formula & system & functional & remark & distance from the attacked La to the leaving O [Å] & distance from the attacked La to the molecule's Cl [Å] & distance from the molecule's Cl to the transferred H [Å] & distance from the leaving O to the transferred H [Å] \\
\hline
glassy La$_2$O$_3$ & reaction La-O + HCl → La-Cl + H-O of one molecule with one La-O bond, at one 2.82 Å bond picked as typical, with the attacked La bonded to 6 O, and the leaving O to 5 La at angles of 81°, 85°, 93° and 175° to the bond, in the product & r2SCAN+rVV10 & a learned potential made the glass; other bonds change too; the molecule falls apart with no barrier; the attacked bond doesn't fully break & 2.67 & 3.08 & 2.80 & 1.06 \\